DFT results

With LAK ΔSCF on r²SCAN geometries, we obtain for an added Mg atom (bonded to 7 O at 2.02 to 2.48 Å; 3.2 Å into the monoclinic HfO2(010) from the electrode's outer plane) at Mg on Hf's site (3.2 Å into the monoclinic HfO2(010) from the electrode's outer plane) in a stack of m-HfO2(010) between two Mo(110) contacts (5.6 extra O/nm²) (remark: atoms' shifts narrowly missed their lab check; one small model of the interface; the oxide's binding energies are probably too high) a Mg 2p CEBE (zero at E_F, scale calibrated to one measured line) of 50.14 eV.